Computed values

[r2SCAN on r2SCAN+rVV10 geometries] freestanding HfO2 thin film with (111) surfaces and 5 cation layers derived from the cubic P-43m structure, at -6% biaxial strain, bare, held to its symmetry (remark: not checked against measurements; includes the effect of the field from its faces' net charge; keeps its phase only while its symmetry is held): slab excess energy over the equally strained bulk, divided by the combined area of both faces = 0.783 J m-2, energy with respect to strain-free monoclinic bulk (P21/c) = 530.1 meV per cation